Computed values

charge-compensated La-doped tetragonal ZrO₂ (P42/nmc) with La on 12.5% of cation sites and vacancies on 3.12% of O sites, in-plane cell vectors of the polar phase's (111) plane scaled by +2% biaxial strain, own orientation of lowest energy, one special quasi-random Zr₂₈La₄O₆₂ cell
functional: DFT (LDA)
remark: not checked against measurements; the tetragonal cell is distorted, and is tetragonal only on average
calculated bandgap (counting any defect levels): 3.85 eV

the 180° domain wall on (100) in polar orthorhombic (Pca21) Hf0.5Zr0.5O2, with the tetragonal pattern reversed and the polar layers in register, cations ordered in planes that alternate along b
functional: r2SCAN+rVV10
remark: not checked against measurements
calculated bandgap (of a single domain, on the supercell's k-mesh): 4.58 eV
calculated bandgap (with the walls, on the supercell's k-mesh): 4.40 eV
ΔEv (relative to single domain): 0.14 eV
conduction band offset relative to a single domain: -0.04 eV

2L HfSe₂ with antiparallel AbC-AcB stacking order, strain: +2% biaxial, stacking order: bottom → top, anions: uppercase
functional: HSE06 on r2SCAN+rVV10 geometries
remark: not checked against measurements
calculated bandgap: 1.49 eV

Hf₀.₅Zr₀.₅O₂:Ga (Pca2₁, 6.25% cation-site substitution, 1.56% of O sites vacant for charge balance), (111) film, in-plane biaxial strain -1%, a single quasi-random Hf₁₅Zr₁₅Ga₂O₆₃ configuration
functional: DFT-PBEsol
remark: not checked against measurements
calculated bandgap (counting any defect levels): 3.63 eV

180° ferroelectric domain wall lying in the (314̄0) plane of wurtzite BN, IDB* wall with one kink per 3.5 unit cells, moving by kink propagation, -2% biaxial strain in the basal plane
functional: HSE06 on r2SCAN+rVV10 geometries
remark: not checked against measurements; small changes of the gap are unreliable
calculated bandgap (of a single domain, on the supercell's k-mesh): 6.44 eV
calculated bandgap (with the walls, on the supercell's k-mesh): 6.40 eV
ΔEv (relative to single domain): -0.01 eV
conduction band offset relative to a single domain: -0.05 eV

monoclinic HfO₂, space group P21/c, epitaxial constraint: polar phase (011), biaxial strain +2%, orientation chosen by lowest energy for this phase
functional: DFT-PBEsol
remark: not checked against measurements
calculated bandgap: 4.11 eV

antipolar o-ZrO₂ (Pbca) with Ce substituted at 3.12% of the cation sites, relaxed lattice parameters and positions (zero stress), one Zr₃₁CeO₆₄ SQS, no configurational averaging
functional: HSE06 on r2SCAN+rVV10 geometries
remark: not checked against measurements
calculated bandgap (counting any defect levels): 4.15 eV

ZrO₂ with the monoclinic P21/c structure and 6.25% cationic substitution by Ce, in-plane cell vectors of the polar phase's (001) plane scaled by -2% biaxial strain, own orientation of lowest energy, one special quasi-random Zr₃₀Ce₂O₆₄ cell
functional: DFT-r2SCAN
remark: not checked against measurements
calculated bandgap (counting any defect levels): 2.64 eV

polar orthorhombic (Pca21) ZrO2 with Ga on 6.25% of the cation sites, Sc on 6.25% of the cation sites and compensating vacancies on 3.12% of the O sites, stress-free, one quasi-random Zr28Ga2Sc2O62 cell, lowest unconstrained path found for polarization reversal in 32 formula units
functional: HSE06 on r2SCAN+rVV10 geometries
remark: the polar phase is strongly distorted
calculated bandgap (at the transition state): 4.51 eV

wurtzite-type GaN with scandium substituted on 25% of the cation sites, stress-free, single Ga₃₆Sc₁₂N₄₈ special quasirandom structure, lowest-barrier path found without constraints for polarization reversal in 48 formula units
functional: HSE06 on r2SCAN+rVV10 geometries
calculated bandgap (at the transition state): 3.31 eV

perovskite SrTiO3 with 1 La for Sr and 1 Al for Ti in 4 formula units, lowest arrangement found, (111) film clamped to the lattice of SrRuO3, space group P1
functional: DD-PBE0 on r2SCAN+rVV10 geometries
remark: not checked against measurements; for one orientation of the dopants
calculated bandgap: 3.53 eV

cerium-doped tetragonal-phase ZrO₂ (P42/nmc), doping level 6.25% of cation sites, relaxed lattice parameters and positions (zero stress), one Zr₃₀Ce₂O₆₄ SQS, no configurational averaging
functional: HSE06 on r2SCAN+rVV10 geometries
remark: not checked against measurements
calculated bandgap (counting any defect levels): 4.29 eV

monoclinic (P21/c) Hf0.5Zr0.5O2 with Er on 6.25% of the cation sites and compensating vacancies on 1.56% of the O sites, clamped to the polar phase's (111) plane at +2% biaxial strain, in its own lowest orientation, one quasi-random Hf15Zr15Er2O63 cell
functional: HSE06 on r2SCAN+rVV10 geometries
remark: not checked against measurements; 4f levels left out
calculated bandgap (counting any defect levels): 5.22 eV

Hf₀.₅Zr₀.₅O₂:Ga (Pca2₁, 12.5% cation-site substitution, 3.12% of O sites vacant for charge balance), (111) film, in-plane biaxial strain +2%, a single quasi-random Hf₁₄Zr₁₄Ga₄O₆₂ configuration
functional: DFT-PBEsol
remark: not checked against measurements; the polar phase is strongly distorted
calculated bandgap (counting any defect levels): 3.64 eV

planar-constrained hexagonal h-Al₀.₇₅Sc₀.₂₅N with 16.7% of the cations replaced by La, in-plane lattice fixed to that of wurtzite (0001) at +2% biaxial strain, one Al₂₈Sc₁₂La₈N₄₈ special quasirandom structure
functional: DFT (LDA)
remark: the same calculation in HSE06 missed its lab check
calculated bandgap (counting any defect levels): 1.24 eV

tetragonal (P42/nmc) ZrO2 with Mn on 6.25% of the cation sites and compensating vacancies on 3.12% of the O sites, stress-free, one quasi-random Zr30Mn2O62 cell
functional: DFT-HSE06
remark: not checked against measurements
calculated bandgap (counting any defect levels): 4.13 eV